DFT results

Task: estimate the HSE06 on r2SCAN geometries result for a Zn atom (bonded to 4 O; 2.97 Å from the defect) at interstitial H (charge -1; as a hydroxyl; nearest metals Zn at 2.5 Å, Ga at 2.8 Å, In at 2.9 Å, Zn at 3.0 Å and Ga at 3.1 Å) in amorphous InGaZnO4 (cooled at 270 K/ps) (remark: such values missed their lab check; a learned potential made the glass; metals trap two of the electrons, and in HSE06 such forms are almost never as stable as charge +1; includes a lasting rearrangement of the glass).
Answer: quadrupole coupling C_Q of ⁶⁷Zn 22.3 MHz